Computed values

HISS gives SnCdK₂ [Cmcm] a calculated max. energy gap near E_F of 0.324 eV and a calculated energy separation between the highest filled and lowest empty states of 0.324 eV.